Calculations on Bi2S6Sr5Te2 (space group P-3m1) with r2SCAN+rVV10 yield a bulk elastic modulus of 41 GPa.

Calculations on TeSe (space group P1) with r2SCAN+rVV10 yield a ΔHf of 0.0 eV per atom.

Calculations on Mg4O5V (space group C2/m) with HSE yield a calculated direct band gap of 3.43 eV, a density ρ of 4.02 g/cm3 and a formation energy ΔEcp relative to the most competing phases of 1 meV/atom.

With r²SCAN, we obtain for a (11-1) slab of Ca2CrNbO6 (space group P2_1/c) a γ_surf of 1.4 J m⁻².

With r²SCAN, we obtain for Ba6Ga4O15Sc2 (space group P2/c) a density ρ of 5.71 g/cm3, a formation energy ΔEcp relative to the most competing phases of 3 meV/atom and an E_coh per atom of 5.63 eV per atom.

Calculations on a (20-23) slab of AlFe3Sc2 (space group P6_3/mmc) with r²SCAN yield a γ_surf of 1.9 J m⁻².

With r²SCAN, we obtain for Na2O6Si2Zn (space group Fdd2) a shear elastic modulus of 36 GPa and an elastic modulus of 91 GPa.

With G₀W₀@r2SCAN, we obtain for LiNO3 (lithium nitrate) (space group R-3c) a calculated Eg^dir (G0W0+SOC) of 7.73 eV and a calculated G0W0+SOC direct–fundamental gap difference of 0.42 eV.